First-principles data

At the r²SCAN ΔSCF on HSE06 geometries level, an O atom (bonded to 3 Hf at 1.98 to 2.20 Å; 2.8 Å from the defect's centre; 4.6 Å into the amorphous HfO2 from the SiO2/HfO2 interface nearest the channel's upper face) at an O vacancy (charge 0; 3.5 Å into the amorphous HfO2 from the SiO2/HfO2 interface nearest the channel's upper face) in a stack of Si(001)/SiO2/HfO2 stack (remark: atoms' shifts narrowly missed their lab check; one small model of the interface) shows a defect-induced shift in the O 1s binding energy of the same atom of -0.08 eV.
According to r²SCAN ΔSCF on HSE06 geometries, an O atom (bonded to 1 H at 0.98 Å, 1 Ga at 2.11 Å, 1 In at 2.24 Å and 1 Hf at 2.33 Å; bonded to the added H; 1.9 Å into the amorphous In3GaZn2O8 from the interface) at N on O's site with added H (charge +5; spin moment 1 μB; 1.8 Å into the amorphous In3GaZn2O8 from the interface) in a stack of non-crystalline HfO2 layer over a non-crystalline In3GaZn2O8 underlayer (remark: atoms' shifts narrowly missed their lab check; one small model of the interface; the mean of any spin-split line; includes a wider rearrangement of the stack; atoms move off their sites) has an O 1s chemical shift from the average binding energy in the bulk-like region of the amorphous In3GaZn2O8 in the absence of the defect of 2.27 eV.
At the HSE06 ΔSCF on r²SCAN geometries level, an O atom (neighbours Ga at 1.86 Å (which has 4 O), Zn at 2.01 Å (4 O), Zn at 2.06 Å (4 O), Zn at 2.15 Å (4 O); 2.42 Å from the defect) at an O vacancy (charge +2; the missing O was bonded to 2 Ga and 1 Zn; nearest metals Zn at 1.9 Å, Ga at 2.5 Å, Ga at 2.8 Å, Ga at 2.8 Å and Ga at 3.2 Å) in amorphous Ga-Zn oxide (Ga:Zn = 2:1) (remark: not checked against measurements; a learned potential made the glass; without the cell's charged background, about 0.2 eV higher per unit of positive charge) shows an EB(O 1s) − ⟨EB(O 1s, defect-free film)⟩ of 0.48 eV.
According to PBEsol ΔSCF on r²SCAN+rVV10 geometries, an O atom (bonded to C and Si; one of 2 alike) of intact adsorbed SiPh(OMe)3 on Cu(111) (clean surface) (θ = 0.67 nm⁻²) (remark: not checked against measurements; the hole is probably overscreened in this small cell; a charge-transfer final state, so the main line may lie higher) has a core-level O 1s binding-energy shift (relative to O bonded to C and Si in gaseous SiPh(OMe)3, after adding the adsorbate-free surface's work function) of 0.15 eV.
At the r²SCAN ΔSCF on r²SCAN+rVV10 geometries level, an O atom (in C8H20N2OTa; bonded to H and Ta; accepting an H bond from O) of the adsorbed product of the step O-Ta(NtBu)(NEt2)2* + H2O → O-Ta(NtBu)(NEt2)(OH)* + HNEt2 (earlier: Ta(NtBu)(NEt2)3 binds at O-H and loses NEt2 as HNEt2) on (0001)-oriented hexagonal La2O3 with a hydroxylated surface carrying 10.0 OH sites per nm² (θ = 0.83 nm⁻²) (remark: not checked against measurements; one of several forms of this termination; the surface is metastable, as it has a lower form; the product may have lower forms; a little less sure, as it converged slowly) shows an O 1s CLS relative to O coordinated to 2 H in an isolated H2O molecule of -4.54 eV and a final-state contribution to the O 1s core-level shift relative to O bonded to 2 H in gas-phase H2O of -3.20 eV.
According to r²SCAN ΔSCF on HSE06 geometries, an O atom (bonded to 1 Ga at 1.84 Å, 2 Zn at 1.95 to 2.05 Å and 1 In at 2.21 Å; 3.0 Å from the defect's centre; 4.1 Å into the amorphous InGaZn4O7 from the interface) at C on O's site with added H (charge 0; spin moment 1 μB; 1.4 Å into the amorphous InGaZn4O7 from the interface) in a stack of amorphous Al2O3 on amorphous InGaZn4O7 (remark: atoms' shifts narrowly missed their lab check; one small model of the interface; the mean of any spin-split line; includes a wider rearrangement of the stack; atoms move off their sites) has a defect-induced shift in the O 1s binding energy of the same atom of 0.62 eV.